Computed values

PBE+rVV10L predicts that ordered Cs2Na0.5Li0.5SbCl6 [I4/mmm] (remark: doubtful: it includes the strain energy of another functional's geometry) has an E_mix (ref. Cs2LiSbCl6 and Cs2NaSbCl6, both P4/mmm) of -1.523 meV/atom.